First-principles data

We ran Boltzmann equation in PET-MAD, on a structure that the potential relaxed and DFT didn't on Sr6ZrO8 [Fm-3m] (temperature: 600) and found that its share of the lattice thermal conductivity that is tunnelling between modes at 600 K by the Boltzmann equation in a learned potential is 19.68 %, its share of the heat-carrying phonons' scattering that is by four-phonon collisions at 600 K by the Boltzmann equation in a learned potential is 8.4 %, its free path beyond which half of the heat is carried at 600 K by the Boltzmann equation in a learned potential is 12.4 nm, its lattice thermal conductivity along a at 600 K by the Boltzmann equation in a learned potential is 2.45 W/(m K), its lattice thermal conductivity along b at 600 K by the Boltzmann equation in a learned potential is 2.45 W/(m K) and its lattice thermal conductivity along c at 600 K by the Boltzmann equation in a learned potential is 2.45 W/(m K).